Calculated properties

Crystal, Symmetry, Theory, Formation energy [eV per atom]
CaO8Re2, P-3m1, r2SCAN+rVV10, -2.16
Fe3MnPt5, Cm, r2SCAN meta-GGA, -0.33